Simulation summary

| Formula | Symmetry | observed | Theory | Magnetic moment per atom [Bohr magnetons per atom] |
|---|---|---|---|---|
| tetragonal Al2Ni3 | P4/mmm | - | r²SCAN | 0.05 |
| monoclinic U2YRb3Te6 | C2/m | - | r2SCAN+rVV10 | 0.50 |
| monoclinic UNaO2F2 | P2_1/c | - | r2SCAN+U | 0.00 |
| Tutton salt Tl2Mn(SO4)2·6H2O | - | - | r2SCAN+U+rVV10 | 0.16 |
| monoclinic Cr4OF11 | C2 | - | r2SCAN+U | 0.69 |
| trigonal NpCoKCl6 | P312 | - | r2SCAN+U+rVV10 | 0.00 |
| tetragonal ZnCu4Ni15 | P4/mmm | - | r²SCAN | 0.41 |
| monoclinic TcNa2I8 | C2/m | - | r2SCAN+rVV10 | 0.00 |
| cubic Fe3MnSr4O12 | Im-3m | - | r2SCAN+U | 0.75 |
| Ca2IrC | P4/mmm | - | r²SCAN | 0.10 |
| Sc2HfCo5B2 | P4/mbm | - | r²SCAN | 0.03 |
| monoclinic PuCu5Br12 | C2/m | - | r2SCAN+U+rVV10 | 0.39 |
| CuFe2O4 | P4122 | CuFe2O4 (spinel, Fd-3m): saturation moment per atom = 0.186 μB (0 K) | r2SCAN+U | 0.14 |
| tetragonal Co4V3LiSb4 | I-42m | - | r²SCAN | 0.00 |
| monoclinic CrCuP2S6 | P2_1/c | - | r2SCAN+rVV10 | 0.00 |
| orthorhombic PuAgYS4 | Imma | - | r2SCAN+rVV10 | 0.00 |